## monoclinic hafnium oxide (space group P2₁/c, No. 14), (001) facet, film thickness 10.4 Å
HSE06@PBE results
computed band gap: 5.56 eV
expt.: bulk HfO2 (monoclinic, P21/c): band gap 5.8 eV

## TiTaSiGe (space group Pmmn, No. 59), (100) facet, film thickness 7.2 Å
r2SCAN results
computed band gap: 0.00 eV

## lead cadmium telluride PbCdTe₂ (space group R3m, No. 160), 2D form, 1L
PBE0@PBE results
computed band gap: 2.34 eV

## 1T'-molybdenum ditelluride
PBE results
computed band gap: 0.00 eV
expt.: MoTe2 (1T', P21/m): optical gap 0.06 eV (monolayer, mechanically exfoliated, approximate, FTIR absorption)